Crystal & Space group & Method & Remark & Result \\
\hline
NaZr2NbN4 & Cmmm & HSE06 & - & net spin moment 0.0 μB/atom \\
Be$_{2}$SrBr$_{6}$ & C2/m & r2SCAN & without LO-TO splitting & highest-frequency Γ mode without LO–TO splitting 572 cm⁻¹ \\